Calculated properties

formula	case	functional	remark	ground-state q_Bader(C) [e]	Q_Bader of C (final state, incl. core-hole charge) [e]
α-cristobalite SiO2 (101) with a trimethylsiloxy grafting density of 2.4 nm⁻² and a surface OH density of 2.4 nm⁻²	surface C atom (bonded to 3 H, and to O of the adsorbate; 1.2 Å below the adsorbate-free surface's top heavy atom) beside reacted H2O2 (split into CH4O (with CH3 from the slab, with no bond to the surface) and OH (on Si)), surface concentration Γ = 0.61 nm⁻²	r2SCAN on r2SCAN+rVV10 geometries	one of several forms of this termination; other products may be lower	0.53	-0.60